Calculated properties

HgGeBrCl5, sheet by LDA (remark: doubtful) → ionization potential (IP) 7.29 eV
WAsBr, nanosheet, biaxially strained in-plane by +2% by HSE06 (remark: doubtful) → ionization potential (IP) 6.27 eV
orthorhombic BaScO<sub>2</sub>I (space group Cmcm), (100) face, slab thickness = 9.1 Å by revPBE → ionization potential (IP) 3.73 eV
monoclinic Sb<sub>4</sub>SeTe<sub>5</sub> (space group C2/m), nanosheet, 1 layer thick by LDA → ionization potential (IP) 4.97 eV
trigonal GaBP<sub>2</sub> (space group P3m1), (11-20) face, slab thickness = 5.2 Å by LDA → ionization potential (IP) 5.44 eV
Cd2PCl (space group P3m1), (11-20) surface, 6.4 Å film by SCAN → ionization potential (IP) 5.58 eV
alpha-quartz SiO<sub>2</sub> (space group P3<sub>2</sub>21), (0001) face, slab thickness = 10.9 Å by PBE → ionization potential (IP) 8.33 eV; vs experiment: SiO2 (amorphous): ionisation energy 9.4 eV
rhombohedral TiGaCl<sub>6</sub> (space group R3), nanosheet, 2L by rVV10 → ionization potential (IP) 5.68 eV
4H-SnS<sub>2</sub>, nanosheet, 4L by PBE0@PBE (remark: doubtful) → ionization potential (IP) 7.52 eV; vs experiment: SnS2 (P-3m1): ionisation energy 6.44 eV (single crystal, 300 K, slight surface contamination, possible band bending, XPS)
tetragonal SnO, nanosheet, 3L by r2SCAN+D3(BJ) → ionization potential (IP) 4.43 eV; vs experiment: SnO (P4/nmm): ionisation energy 4.65 eV (film, p-type, measured in air, photoelectron spectroscopy in air)
trigonal Al<sub>2</sub>PAs (space group P3m1), (11-20) face, slab thickness = 7.9 Å by PBE+D3(BJ) → ionization potential (IP) 5.66 eV
chalcopyrite NaPN<sub>2</sub>, (110) face, slab thickness = 10.5 Å by LDA → ionization potential (IP) 5.50 eV
monoclinic HfWO<sub>4</sub> (space group P2<sub>1</sub>), (100) face, slab thickness = 5.0 Å by PBE → ionization potential (IP) 4.78 eV
rhombohedral Sn<sub>3</sub>SSe<sub>5</sub> (space group R3), nanosheet, 1 layer thick by HSE06@PBE (remark: doubtful) → ionization potential (IP) 6.47 eV
w-BN, (10-10) face, slab thickness = 8.8 Å by vdW-DF2 → ionization potential (IP) 6.70 eV
4H-Ge, (0001) face, slab thickness 6.7 Å, H-passivated by PBE → ionization potential (IP) 4.67 eV
tetragonal HfO<sub>2</sub> (space group P4<sub>2</sub>/nmc), (101) face, slab thickness = 11.9 Å by PBE → ionization potential (IP) 6.75 eV
AsSbCl3I3, sheet by PBE (remark: doubtful) → ionization potential (IP) 6.92 eV
orthorhombic Cd<sub>3</sub>SeTe<sub>2</sub> (space group Imm2), (010) face, slab thickness = 20.2 Å by PBEsol → ionization potential (IP) 5.30 eV
trigonal Al<sub>2</sub>GaB<sub>3</sub>N<sub>3</sub>P<sub>3</sub> (space group P31m), (10-10) face, slab thickness = 4.8 Å by PBE → ionization potential (IP) 5.41 eV
1T-SnSe2 (space group P-3m1), sheet, 2 layers by PBE → ionization potential (IP) 5.74 eV
monoclinic HfZrO<sub>4</sub> (space group P2<sub>1</sub>/m), (010) face, slab thickness = 5.4 Å by PBE → ionization potential (IP) 5.52 eV
hexagonal InS (space group P6<sub>3</sub>/mmc), nanosheet, 4L by HSE06@PBE → ionization potential (IP) 6.35 eV
rhombohedral WSSe (space group R3m), nanosheet, 3L by HSE06@PBE (remark: doubtful) → ionization potential (IP) 3.95 eV